We ran PBEsol ΔSCF on r2SCAN+rVV10 geometries on an O atom (in C5MoO5; bonded to C; 2.7 Å above the adsorbate-free surface's top heavy atom; one of 4 alike) of the adsorbed product of the step Mo(CO)6 → Mo(CO)5* + CO on β-Si3N4(0001) slab terminated by 6.0 NH2 and 6.0 NH per square nanometer of surface (coverage 0.67 per nm²) (remark: not checked against measurements; the product may have lower forms) and found that its core-level O 1s binding-energy shift (relative to O bonded to C in gaseous hexacarbonylmolybdenum) is -2.50 eV.
We ran harmonic transition-state theory on rev-vdW-DF2 on the reaction O2* → 2 O* on Ru/Si-terminated CsCl-type RuSi(110) (remark: this method missed its lab check on barriers; it probably has a faster way to split; no saddle was found on the path) and found that its log10 k_fwd (s⁻¹) at 200 °C is 13.0, its log10 k_fwd (s⁻¹) at 300 °C is 13.1, its log10 k_fwd (s⁻¹) at 400 °C is 13.1, its log10 of the site-normalized backward rate constant in s⁻¹ at unit coverages, 300 °C is -18.8 and its log10 of the reaction probability per gas-surface collision at 300 °C is 0.0.
We ran DD-PBE0 on HSE06 geometries on a B interstitial in 4H-CSi (space group P63mc) (4H polytype, charge +2, spin 1/2, about C3v symmetry, nucleus: Si with 4 C at 1.88 to 1.91 Å, 3.93 Å from the atom with the most spin, mean of 3 alike) (remark: the isotropic part lacks core polarization) and found that its isotropic hyperfine constant a(²⁹Si) is -7.16 MHz and its ²⁹Si dipolar hyperfine coupling T (A∥ = a_iso + 2T) is -0.37 MHz.
We ran HSE06 (partly with r2SCAN force constants) + T-matrix and Boltzmann transport on an Al-for-In substitution in bixbyite In2O3 (space group Ia-3) (S6-symmetric In site, neutral, 1e20 defects/cm³) (remark: the same calculation in r2SCAN missed its lab check) and found that its mean phonon-defect scattering rate at 0.5 THz (mass perturbation only) is 0.0084 ns⁻¹, its mean phonon-defect scattering rate at 1 THz (mass perturbation only) is 0.13 ns⁻¹, its mean phonon-defect scattering rate at 1.5 THz (mass perturbation only) is 0.60 ns⁻¹, its mean phonon-defect scattering rate at 2 THz (mass perturbation only) is 1.9 ns⁻¹, its mean phonon-defect scattering rate at 3 THz (mass perturbation only) is 15 ns⁻¹ and its mean phonon-defect scattering rate at 4 THz (mass perturbation only) is 26 ns⁻¹.
When Si on Hf's site in monoclinic HfO2 (space group P21/c) (net spin 1 μB at charge +1 and 0 μB at charge 0) is calculated with HSE06 (remark: from an extrapolated curve; such values missed their lab check), the E(q = +1, Req of q = 0) − E(q = +1, Req of q = +1) is 1.16 eV and the mean number of phonons emitted (Huang–Rhys factor) on relaxing in charge state +1 from the charge 0 geometry is 35.
We ran ωB97X-D3(BJ) on the reactant complex of the gas-phase reaction HfCp2Cl2 + Si(OH)2(OSiH3)2 → Hf(OSi(OH)(OSiH3)2)CpCl2 + CpH (singlet; second reactant: a molecular model of a geminal silanol; surface modeled: silica) and found that its length of the Hf–C bond that is cleaved in the reaction is 2.48 Å, its MBO(Hf–C) for the bond broken during the reaction is 1.89, its length of the H–O bond that is cleaved in the reaction is 0.97 Å, its MBO(H–O) for the bond broken during the reaction is 0.88, its distance between the Hf and O atoms that become bonded in the reaction is 4.28 Å and its Mayer bond order of the new Hf–O bond made by the reaction is 0.00.
We ran transition-state theory on r2SCAN+rVV10 on the reaction Ru(EtCp)2 → C14H17Ru* + H* (by C-H scission; Ru(EtCp)2 = bis(ethylcyclopentadienyl)ruthenium) at a full inhibitor layer of ethanol (bound by EtOH → C2H5O* + ½ H2; 6.7 per nm²) on bare W(110) (1.48 nm² cell, gas at 10 Pa) (remark: not checked against measurements; an unconfirmed saddle; with estimated vibrations) and found that its Arrhenius activation energy referenced to the adsorbed state at 250 °C is 1.87 eV, its log10 of the prefactor of the reaction from the adsorbed state in s⁻¹ at 250 °C is 12.6, its base-10 logarithm of the unimolecular rate constant from the adsorbed state in s⁻¹ at 250 °C is -5.4, its log10 of the reverse rate constant in s⁻¹ at 250 °C is 9.3 and its decadic logarithm of the reaction probability per incident molecule at 250 °C is -18.5.
When In(CH3)3 adsorbed on the clean AlN(10-10) surface (coverage 1.08 per nm², reacted: split into InCH3 (on N) and 2 × CH3 (on Al), 2 In-C bonds opened) is calculated with rev-vdW-DF2//r2SCAN+rVV10 (remark: not checked against measurements; other products may be lower), the reactive adsorption energy relative to the gas-phase molecule (negative = exothermic) is -2.65 eV.
When the gas-phase electron-impact dissociative ionization e + MoCl2Br → MoClBr⁺ + Cl + 2e is calculated with CCSD(T)//ωB97X-D3(BJ) (remark: not checked against measurements), the thermochemical threshold at 0 K is 12.43 eV.
We ran r2SCAN-D4//ωB97X-D3(BJ) on the gas-phase electron-impact dissociative ionization CFCl3 + e⁻ → F⁺ + CCl3 + 2e⁻ and found that its thermochemical threshold at 0 K is 21.87 eV.
When the reaction Ni(CH3CH(CH2)CH3)Cl* → NiCl* + CH3CH(CH2)CH3* on Al/Ni-terminated NiAl(110) is calculated with r2SCAN+rVV10//rev-vdW-DF2 (remark: this method puts whole depositions too far uphill), the energy of reaction with all species adsorbed separately is 0.54 eV.
When a C atom (in C2H6N; bonded to 3 H and N; one of 2 alike) of the adsorbed product of the step SiMe3* → SiMe2* + Me* (earlier: SiMe3(NMe2) dissociates at its bond to NMe2) on pristine iridium (111) substrate (coverage 0.98 per nm²) is calculated with r2SCAN on r2SCAN+rVV10 geometries (remark: the product may have lower forms), the Bader effective charge of carbon in the ground state is 0.30 e, the Bader charge on core-ionised C, counting the hole's positive charge is -0.76 e and the change in adsorbate Bader electron population from the ground state to the core-hole state (overestimates electron transfer) is 0.62.
We ran DD-PBE0 on HSE06 geometries on a defect pair of a H interstitial and a H interstitial in monoclinic O2Zr (space group P21/c) (charge -1, spin 1/2, about C1 symmetry, nucleus: Zr with 7 O at 2.11 to 2.29 Å and 1 H at 2.40 Å, with the most spin) (remark: hardly checked against measurements for such a metal; this charge is never the stable one; the orbital term is left out, and may be large; the isotropic part lacks core polarization) and found that its anisotropic component (A∥ − A_iso)/2 of the ⁹¹Zr hyperfine tensor is -10.5 MHz.
We ran RPBE-D3//r2SCAN+rVV10 on SnCl4 on trimethylsilylated α-cristobalite SiO2(101) (2.4 OSiMe3 and 2.4 OH per nm²) (coverage 0.61 per nm², intact) (remark: not checked against measurements; distant slab atoms move, so it may depend on the cell's size; one of several forms of this termination) and found that its E_ads (negative for stable adsorption) is -0.24 eV.
We ran scalar-relativistic ωB97M-V on an isolated K⁰–Y⁰ atom pair (lowest electronic state found, relative to the separate atoms) (remark: not checked against measurements) and found that its E_int at R = 1.2 Å is 66.58 eV, its E_int at R = 1.3 Å is 46.84 eV, its E_int at R = 1.4 Å is 33.33 eV, its E_int at R = 1.5 Å is 23.87 eV, its E_int at R = 1.6 Å is 17.18 eV and its E_int at R = 1.8 Å is 8.863 eV.
We ran r2SCAN + Landauer transport on Cu at the Σ13 (510)[001] symmetric tilt grain boundary in bcc Mo (interstitial, 3.95 solute atoms per nm²) (remark: this method missed its lab check on pure metals' clean boundaries; may not be converged) and found that its solute contribution to the specific grain boundary resistance is 0.124 fΩ m², its ASR (area-specific resistance) is 0.712 fΩ m², its electron reflection coefficient R (mean) is 46.8 % and its specific Landauer conductance (per unit area) is 0.6571 ×10¹⁵ S/m².